Calculated properties

| Crystal | Case | Functional | Remark | Areal density of contacts from the film's O to the electrode's W [per nm²] | Shortest length of contacts from the film's O to the electrode's W [Å] | Mean length of contacts from the film's O to the electrode's W [Å] | Areal density of contacts from the film's Zr to the electrode's W [per nm²] | Shortest length of contacts from the film's Zr to the electrode's W [Å] | Mean length of contacts from the film's Zr to the electrode's W [Å] |
|---|---|---|---|---|---|---|---|---|---|
| ferroelectric Pca2_1 Hf0.5Zr0.5O2(001) film sandwiched between W(110) electrodes under short-circuit conditions | 8 cation planes thick, ordered alloy, bcc W strained to fit the film, abrupt single-domain model, polarization counted from cubic fluorite, with Ru in place of the metal of the electrode's first plane at its top interface, polarized away from the top interface, at the interface that the polarization points toward | r2SCAN+rVV10 | not checked against measurements | 8.8 | 2.02 | 2.09 | 15.1 | 2.83 | 3.27 |